DFT results

HSE run on rhombohedral LuYLa2O6 (R3, rhombohedral), neutral lutetium self-interstitial (Lu_i), 30-atom cell, from the pure elements (remark: doubtful: it includes the strain energy of another functional's geometry) finished: formation energy E_f = 4.06 eV
GGA-PBEsol run on orthorhombic In3Ru(1 0 0) surface (Pnma, orthorhombic), 10.9 Å film finished: workfunction = 4.31 eV